DFT results

Within N12, O substituting for N (site 1 of 6) in YSc3In2N6 (P3m1) (1 in 24) (remark: doubtful: it includes the strain energy of another functional's geometry) is found to have a substitutional energy of -3.34 eV.